Simulation summary

Task: estimate the r²SCAN+rVV10 result for an F atom (bonded to Hf of the surface) of reacted SiMe3F (split into C3H9Si (on O) and F (on Hf)) on clean (-111)-oriented monoclinic HfO<sub>2</sub> surface (surface concentration Γ = 0.76 nm⁻²) (remark: other products may be lower).
Answer: F–Hf bond length to the surface 2.02 angstrom and height h above the top non-H atom of the adsorbate-free slab 0.4 angstrom